Calculated properties

crystal & symmetry & functional & result \\
\hline
Mg$_{2}$VO$_{5}$B & Pbam & r²SCAN+U & average QTAIM atomic volume of Mg 4.5 Å^3; average QTAIM atomic volume of V 8.0 Å^3; average QTAIM atomic volume of B 1.5 Å^3; average QTAIM atomic volume of O 13.4 Å^3 \\
Ba2TiS4 & P21/c & r²SCAN+rVV10 & average QTAIM atomic volume of Ba 27.0 Å^3; average QTAIM atomic volume of Ti 10.0 Å^3; average QTAIM atomic volume of S 32.2 Å^3 \\
MnSr$_{4}$As$_{4}$ & P4$_{2}$/nmc & r²SCAN+rVV10 & average QTAIM atomic volume of Sr 20.7 Å^3; average QTAIM atomic volume of Mn 13.2 Å^3; average QTAIM atomic volume of As 41.1 Å^3 \\
PtMoZrHf & F$\bar{4}$3m & r2SCAN & average QTAIM atomic volume of Hf 13.7 Å^3; average QTAIM atomic volume of Zr 13.3 Å^3; average QTAIM atomic volume of Mo 20.6 Å^3; average QTAIM atomic volume of Pt 24.5 Å^3 \\
Rh2IrO6 & Pnnm & r2SCAN & average QTAIM atomic volume of Rh 11.4 Å^3; average QTAIM atomic volume of Ir 11.7 Å^3; average QTAIM atomic volume of O 10.5 Å^3 \\
TlAgSeCl6 & P312 & r²SCAN+rVV10 & average QTAIM atomic volume of Tl 31.9 Å^3; average QTAIM atomic volume of Ag 19.7 Å^3; average QTAIM atomic volume of Se 13.7 Å^3; average QTAIM atomic volume of Cl 30.9 Å^3 \\
PaScBa$_{2}$O$_{6}$ & Fm$\bar{3}$m & r2SCAN & average QTAIM atomic volume of Ba 23.5 Å^3; average QTAIM atomic volume of Sc 8.3 Å^3; average QTAIM atomic volume of Pa 14.9 Å^3; average QTAIM atomic volume of O 14.4 Å^3 \\
La2CdCoO6 & R-3 & r²SCAN+U & average QTAIM atomic volume of La 18.0 Å^3; average QTAIM atomic volume of Cd 12.7 Å^3; average QTAIM atomic volume of Co 6.6 Å^3; average QTAIM atomic volume of O 11.9 Å^3 \\
C$_{16}$H$_{16}$ClMnN$_{2}$O$_{3}$ & P2$_{1}$ & r²SCAN+rVV10 & average QTAIM atomic volume of N 12.4 Å^3; average QTAIM atomic volume of H 5.9 Å^3; average QTAIM atomic volume of Mn 8.4 Å^3; average QTAIM atomic volume of C 10.3 Å^3; average QTAIM atomic volume of O 14.9 Å^3; average QTAIM atomic volume of Cl 35.3 Å^3 \\
NiTi$_{5}$Sb$_{2}$ & I4/mcm & r2SCAN & average QTAIM atomic volume of Ti 12.4 Å^3; average QTAIM atomic volume of Ni 18.4 Å^3; average QTAIM atomic volume of Sb 28.9 Å^3 \\
IrRbF$_{5}$ & C2/c & r2SCAN & average QTAIM atomic volume of Rb 25.3 Å^3; average QTAIM atomic volume of Ir 12.5 Å^3; average QTAIM atomic volume of F 15.2 Å^3 \\
BiPbRbBr$_{6}$ & P$\bar{3}$1c & r²SCAN+rVV10 & average QTAIM atomic volume of Rb 29.7 Å^3; average QTAIM atomic volume of Pb 25.6 Å^3; average QTAIM atomic volume of Bi 22.1 Å^3; average QTAIM atomic volume of Br 43.6 Å^3 \\
Zn$_{2}$La$_{5}$Si & I4/mcm & r2SCAN & average QTAIM atomic volume of La 27.5 Å^3; average QTAIM atomic volume of Zn 28.0 Å^3; average QTAIM atomic volume of Si 34.7 Å^3 \\
Ce$_{2}$Tl$_{5}$Br$_{12}$ & C2/m & r²SCAN+U & average QTAIM atomic volume of Tl 32.7 Å^3; average QTAIM atomic volume of Ce 21.0 Å^3; average QTAIM atomic volume of Br 41.6 Å^3 \\
AlInMgO$_{4}$ & P4$_{1}$22 & r2SCAN & average QTAIM atomic volume of Mg 5.4 Å^3; average QTAIM atomic volume of In 11.3 Å^3; average QTAIM atomic volume of Al 3.2 Å^3; average QTAIM atomic volume of O 14.3 Å^3 \\
Hf5Rh4Zn & P4/mmm & r2SCAN & average QTAIM atomic volume of Hf 13.9 Å^3; average QTAIM atomic volume of Rh 21.3 Å^3; average QTAIM atomic volume of Zn 18.4 Å^3 \\